DFT results

HSE06 predicts that defect complex of C_O and H near the interface of amorphous SiO2 on amorphous InGaZnO4 (depth in a-InGaZnO4 = 1.7 Å, relative to interface 1) (remark: one site in one model; not checked against measurements) has an energy released on binding a free H atom, with the defect in charge state -1 both before and after of 4.18 eV.